| Compound | Symmetry | Method | Maximum local magnetic moment [Bohr magnetons] | Saturation magnetic polarisation Js [T] | Absolute DOS spin polarization at EF [%] | Energy by which FM order is favored over the best competing order [meV per magnetic atom] |
|---|---|---|---|---|---|---|
| GaMo₃N₅ | P2₁/m, no. 11 | r2SCAN+rVV10 | 0.68 | 0.00 | 56 | -32 |